Calculations on BaMgHgP [P4/nmm] with r2SCAN+rVV10 yield a net spin moment of 0.00 μ_B/atom. Calculations on tetragonal La<sub>2</sub>MgSi<sub>2</sub> [P4/mbm, tetragonal] with PBEsol yield a volume of 24.5 Å³/atom. With PBEsol, we obtain for NiAs-type CoSb a logarithmically averaged phonon energy ħω_log of 16.2 meV and a λ<sub>ep</sub>⟨(ħω)²⟩ of 96 meV². With r2SCAN+D4, we obtain for Nb2SeSCl2 [P3m1] a net spin moment of 0.00 μ_B/atom.